| compound | symmetry | functional | formation energy per atom [eV atom⁻¹] |
|---|---|---|---|
| Heusler SnCo₂Zr | - | PBEsol | -0.4 |
| LaCoSbS | R-3m | r2SCAN | -1.0 |